Simulation summary

Calculations on NaLiCdO2 (space group P3m1) (+3% biaxial strain in (11-20), no Poisson relaxation) with r2SCAN+D4 yield a lowest optical phonon at the zone centre (negative if imaginary) of 113.6 cm⁻¹, a mean electronic relative permittivity of 3.903 and a long-wavelength refractive index (mean over directions) of 1.976. With hybrid DFT (HSE06), we obtain for RbZnP (space group P63/mmc) a formation energy of -0.48 eV per atom. With r2SCAN+D3(BJ), we obtain for NaAgSe (space group F-43m) a volume of 22.4 Å³ per atom. With r2SCAN+D3(BJ)+SOC, we obtain for WRuAl (space group P3112) a volume of 14.4 Å³ per atom. Calculations on CaPb4Se3S2 (space group Cm) with DFT (r2SCAN) yield a mean distance from S to its 6 nearest neighbours of 2.997 Å and a mean distance from Se to its 6 nearest neighbours of 3.052 Å. With hybrid DFT (HSE06), we obtain for MgLaZnIn (space group F-43m) a volume of 24.5 Å³ per atom. With DFT (PBEsol), we obtain for AuCrO2 (space group R-3m) (remark: not the ground state) a largest spin moment on one atom of 2.522 μB. Calculations on Ba4Sr6PdPt (space group C2/m) with DFT (r2SCAN) yield a mean distance from Pd to its 6 nearest neighbours of 3.046 Å and a mean distance from Pt to its 6 nearest neighbours of 3.002 Å. With DFT (PBEsol), we obtain for Ir4NiSi2 (space group R-3m) (+1.5% (0001) biaxial strain) a density of states within about 0.2 eV of the Fermi level of 0.608 states/eV per atom, an energy relative to the unstrained cell of 9.342 meV/atom and a mean in-plane stress, positive in tension of 7.226 GPa. With r2SCAN+D3(BJ), we obtain for Ag2CdSnS3Se (space group Cm) (remark: doubtful: it includes the strain energy of another functional's geometry) a formation energy of -0.45 eV per atom. Calculations on TiAlGe (space group P-62m) with DFT (PBEsol) yield a net magnetic moment of 0.06 μB per atom. Calculations on CaLa2Ir (space group R3m) (under an applied pressure of 4 GPa) with PET-OMat-S (machine-learned potential) (remark: without LO-TO splitting) yield a highest zone-center phonon frequency of 153 cm⁻¹. Calculations on Ga3AsP2 (space group Cmc21) with DFT (r2SCAN) (remark: without LO-TO splitting) yield a highest zone-center phonon frequency of 376 cm⁻¹. With hybrid DFT (HSE06), we obtain for Na2TlNbO4 (space group I-42m) (-1% (001) biaxial strain) a theoretical band gap of 4.52 eV. Calculations on Y2WMo (space group P4mm) with DFT (r2SCAN) yield a density of 8.213 g/cm³, a mean distance to the nearest neighbour of 2.877 Å, a lattice constant a of 3.296 Å, a lattice constant c of 8.515 Å and a mean distance from the Y site to its 13 nearest neighbours of 3.430 Å. With DFT (r2SCAN), we obtain for ordered BaEuIn0.5Ga1.5Al2 (space group I4mm) a net magnetic moment of 1.17 μB per atom. Calculations on Hf3MoC2Si2 (space group P3m1) with DFT (PBEsol) yield a density of states within about 0.2 eV of the Fermi level of 0.330 states/eV per atom, a shear modulus (Hill average) of 120.6 GPa, a Young's modulus (Hill average) of 298.6 GPa, an elastic constant C11 of 310.6 GPa, an elastic constant C12 of 111.1 GPa and an elastic constant C13 of 134.5 GPa. With DFT (r2SCAN), we obtain for Zr2TiPt3GeSi2 (space group Imm2) a lattice constant a of 4.272 Å, a lattice constant b of 12.84 Å, a lattice constant c of 6.059 Å, a density of 9.434 g/cm³, a mean distance to the nearest neighbour of 2.568 Å and a shortest distance from Ti to its first shell of neighbours of 2.548 Å. With PET-MAD-S 1.6 (machine-learned potential), we obtain for YScInN3 (space group P3m1) an elastic constant C44 of 88.58 GPa, a Poisson's ratio (Hill average) of 0.247, a longitudinal speed of sound in a polycrystal of 7.070 km/s, a transverse speed of sound in a polycrystal of 4.100 km/s and an elastic Debye temperature of 579.1 K. With DFT (PBEsol), we obtain for B2PSb (space group R3m) (+1% uniaxial strain along [0001]) an energy relative to the unstrained cell of 1.367 meV/atom and a uniaxial stress, positive in tension of 3.026 GPa. Calculations on ordered Zn0.5Hg0.5Se (space group P3m1) with PBEsol+U+D4 yield a lowest optical phonon at the zone centre (negative if imaginary) of 17.17 cm⁻¹. With PET-MAD-S 1.6 (machine-learned potential), we obtain for ordered Cd0.75Zn0.25Se0.75Te0.25 (space group Pm) (-1.6% (010) biaxial strain) a lowest optical phonon at the zone centre (negative if imaginary) of 32.52 cm⁻¹. Calculations on ZrNiSi (space group Imma) with SCAN yield a volume of 14.2 Å³ per atom. Calculations on PtPdAgMg (space group Pmmm) with vdW-DF2 yield a lowest optical phonon at the zone centre (negative if imaginary) of 75.54 cm⁻¹. With MS0, we obtain for TaNi2Si2 (space group Fmmm) a volume of 12.5 Å³ per atom. With DFT (PBEsol), we obtain for Ga6PAs4Sb (space group P3m1) (remark: without LO-TO splitting) a highest zone-center phonon frequency of 344 cm⁻¹. Calculations on YRhH6 (space group R-3m) with GAM yield a hole mass (harmonic mean over directions) of 0.249 m_e. With DFT (r2SCAN), we obtain for LiInS2 (lithium thioindate) (space group P3m1) a formation energy of -1.09 eV per atom. With DFT (PBEsol), we obtain for MgYPt2Al2 (space group P-3m1) a lowest optical phonon at the zone centre (negative if imaginary) of 79.16 cm⁻¹. Experimentally, PbZrO3 (Pbam) has a density of 8.3 g/cm³. With DFT (PBEsol), we obtain for PbZrO3 (lead zirconate) (space group R-3) a density of 7.043 g/cm³, a mean distance to the nearest neighbour of 2.126 Å, a lattice constant a of 5.561 Å, a lattice constant c of 18.30 Å and a mean distance from Zr to its 6 nearest neighbours of 2.098 Å. Calculations on MnMoCo2 (space group P4/mmm) with DFT (PBEsol) yield a lattice constant a of 2.514 Å, a lattice constant c of 3.590 Å, a density of 9.833 g/cm³, a mean distance to the nearest neighbour of 2.514 Å, a mean distance from Mo to its 12 nearest neighbours of 2.522 Å and a mean distance from Mn to its 12 nearest neighbours of 2.522 Å. Calculations on ordered RbLi2P0.5Sb0.5 (space group Pmm2) with hybrid DFT (HSE06) yield a volume of 26.4 Å³ per atom.